Crystal	Method	Remark	Hard-core energy E_hard [meV per b]
unstrained W–4Os	PBE in a virtual crystal	counted from the easy core	121